Computed values

CrSb2S4Br in C2/m
functional: r²SCAN+rVV10
nearest-neighbour bond length d(Cr–S): 2.44 Å
nearest-neighbour bond length d(Sb–S): 2.55 Å
nearest-neighbour bond length d(Sb–Br): 3.16 Å

Pd4AgBi in C2/m
functional: r²SCAN
elastic constant C11: 191 GPa
elastic constant C12: 131 GPa
elastic constant C13: 108 GPa
elastic constant C22: 173 GPa
elastic constant C23: 123 GPa
elastic constant C33: 179 GPa

CsTl2PuBr6 in P21/c
functional: r²SCAN+U
hull distance: 28 meV atom⁻¹
volumetric mass density: 5.18 g/cm3

NbNi2B4 in Immm
functional: r²SCAN
mean atoms-in-molecules (AIM) basin volume for Nb: 10.6 Å³
mean atoms-in-molecules (AIM) basin volume for Ni: 9.7 Å³
mean atoms-in-molecules (AIM) basin volume for B: 7.6 Å³

Ba3Sr6Ca in P21/m
functional: r²SCAN
principal EFG component V_zz at the Ca site: 0.40 ×10²¹ V/m²
Ca quadrupolar asymmetry parameter η_Q: 0.50
Ca NQCC (absolute value): 0.391 MHz
highest zero-field quadrupole resonance frequency of the Ca nuclei: 0.082 MHz

Rb2BaCaBr6 in P21/c
functional: r²SCAN+rVV10
mean atoms-in-molecules (AIM) basin volume for Rb: 29.7 Å³
mean atoms-in-molecules (AIM) basin volume for Ba: 27.9 Å³
mean atoms-in-molecules (AIM) basin volume for Ca: 13.7 Å³
mean atoms-in-molecules (AIM) basin volume for Br: 45.2 Å³

Mg6Ag5Ge in P2/m
functional: r²SCAN
mean atomic volume: 18.2 Å3/atom

Ti2Ni3Cu2 in C2/m
functional: r²SCAN
ε_2 at 3 eV excluding the intraband (Drude) term: 23
ε_2 at 5 eV excluding the intraband (Drude) term: 8.6